Hf2ZrS4Se2 in Cm | PBE+D3(BJ) | hole mass (harmonic mean over directions) 0.276 m_e | shear modulus (Hill average) 27.14 GPa | Young's modulus (Hill average) 65.64 GPa | highest zone-centre vibration of the computed cell 316.8 cm⁻¹ | energy of mixing from Hf3S4Se2 and Zr3S4Se2 in the C2/m structure 1.377 meV/atom
Mo2S3Se in P21/m, sheet, 3 layers | r2SCAN+rVV10 | hole mass (harmonic mean over directions) 0.880 m_e
BiSb5Se3Te6 in Cm | r2SCAN+rVV10 (remark: doubtful: the gap is so narrow that the bands may be inverted) | hole mass (harmonic mean over directions) 0.102 m_e
ordered Al0.5In1.5O3 in R3 | DFT (LDA) (remark: doubtful) | hole mass (harmonic mean over directions) 2.257 m_e
BiSbS3 in Cm | PBE+D3(BJ) | hole mass (harmonic mean over directions) 0.786 m_e
ordered Cd0.375Hg0.125Zn0.5Se in R3m | DFT (LDA) | hole mass (harmonic mean over directions) 0.134 m_e | energy of mixing from CdZnSe2 and HgZnSe2 in the R3m structure -1.438 meV/atom
ordered InTe0.25Se0.25S0.5 in Pm, 2D form, 2-layer stack | r2SCAN+D4 (remark: doubtful) | hole mass (harmonic mean over directions) 3.502 m_e
ZrGeSi4O12 in C222 | DFT-r2SCAN (remark: doubtful) | hole mass (harmonic mean over directions) 2.498 m_e
CoAsP in P21 | DFT-PBEsol | hole mass (harmonic mean over directions) 0.614 m_e
rhombohedral BN | non-SCC DFTB+LJ (tight binding) | hole mass (harmonic mean over directions) 0.975 m_e
ordered Zr0.5Ti0.5PCl in Pm | rVV10 (remark: doubtful) | hole mass (harmonic mean over directions) 1.289 m_e
HfZrTiSnS8, 2D form | GLLB-SC | hole mass (harmonic mean over directions) 0.404 m_e
Mg2WMoO8 in C2 | RPBE (remark: doubtful) | hole mass (harmonic mean over directions) 1.471 m_e
ordered Rb0.5K0.5Sn4P3O12 in R3 | DFT-PBE | hole mass (harmonic mean over directions) 2.188 m_e | energy of mixing from KSn4P3O12 and RbSn4P3O12 in the R3c structure 0.755 meV/atom
HfMoO5 in Pmc21 | PBE+U (remark: doubtful) | hole mass (harmonic mean over directions) 2.674 m_e
InAlP2 in Cm | DFT-PBEsol | hole mass (harmonic mean over directions) 0.319 m_e